Simulation summary

LaY3O6 in C2, O vacancy, site 4c at 0.11 0.4 0.7
functional: HSE06
remark: further charges may be stable
(2+/1+) defect level above the top of the valence band: 3.03 eV
(2+/1+) defect level below the bottom of the conduction band: 2.16 eV
(1+/0) defect level above the top of the valence band: 4.07 eV
(1+/0) defect level below the bottom of the conduction band: 1.12 eV

rhombohedral YOF in R-3m, iron interstitial defect
functional: DD-RSH-CAM
remark: further charges may be stable
photoluminescence linewidth at room temperature for recombination of a valence-band hole with the defect in charge state +1: 0.68 eV

In4GeS3 in I4/mmm, (101) slab, terminated by InGe over InS
functional: r2SCAN
electron work function: 4.2 eV

γ-BiB3O6 in P2_1/c, germanium atom occupying a boron lattice site, 4e Wyckoff site, (x, y, z) = (0.32, 0.66, 0.79)
functional: HSE06
(1+/1-) defect level above the top of the valence band: 3.66 eV
(1+/1-) defect level below the bottom of the conduction band: 1.27 eV

hexagonal Gd2O3 in P-3m1, (10-11) slab, terminated by a half layer of O over Gd
functional: r2SCAN
surface formation energy: 1.2 J/m^2

HgCu2SiSe2S2 in C2, (100) slab, terminated by a half layer of Cu over Se, from the bulk band edges
functional: r2SCAN
ionization potential: 4.8 eV

AuMn3N in Pm-3m, (111) slab, terminated by a half layer of N over Mn3Au
functional: r2SCAN
scalar surface stress ½ Tr f (positive if tensile): 0.2 N/m

Ni3InN in Pm-3m, (111) surface, ending in N over Ni3In
functional: r2SCAN
electron work function: 4.9 eV

VFe4AlSi2 in R-3m, (10-11) surface, ending in Fe over Si, Fe and V, from the bulk band edges
functional: r2SCAN
ionization potential: 4.3 eV

TaInBa2O6 in Fm-3m, indium-on-tantalum antisite defect, optimal growth conditions for forming the defect
functional: r2SCAN with HSE06 band edges
remark: further charges may be stable
formation energy ΔEf with the Fermi level at the center of the bandgap: -1.45 eV

Ga2Te5 in I4/m, (100) slab, terminated by Te over Te and Ga2Te
functional: r2SCAN+rVV10
surface formation energy: 0.3 J/m^2

Sr5Ge2N6 in C2/c, interstitial N
functional: r2SCAN with HSE06 band edges
remark: further charges may be stable
unpaired electron count at charge +3: 0.00
unpaired electron count at charge +2: 1
unpaired electron count at charge +1: 2
unpaired electron count at charge 0: 1
unpaired electron count at charge -1: 0.00